First-principles data

At the r²SCAN level, aluminum nitride (+1.5% (0001) biaxial strain, out-of-plane dimension fixed) shows a lowest zone-center optical phonon frequency (negative if imaginary) of 252.8 cm^-1, an ε∞ (isotropic average) of 4.250, a zero-frequency electronic refractive index (directional average) of 2.062 and a birefringence n∥ − n⊥ relative to the optic axis of 0.040. As measured, unstrained AlN (P63mc) has an electronic permittivity of 4.6. As measured, unstrained AlN (wurtzite, P63mc) has a refractive index of 2.15 (300 K, infrared).
At the r²SCAN level, WO3 (space group P4/nmm) shows a lowest zone-center optical phonon frequency (negative if imaginary) of -156.0 cm^-1.
According to PET-MAD-S 1.6 (machine-learned potential), Cu2 Sc1 (space group No. 139) (under biaxial strain of +1.6% in the (001) plane) has a lowest zone-center optical phonon frequency (negative if imaginary) of 147.9 cm^-1.
According to PBEsol, CsCl (space group P63/mmc) has a lowest zone-center optical phonon frequency (negative if imaginary) of 30.33 cm^-1 and an ε∞ (isotropic average) of 2.157. As measured, CsCl (phase not stated) has an electronic permittivity of 2.6 (square of refractive index, labelled sodium D line).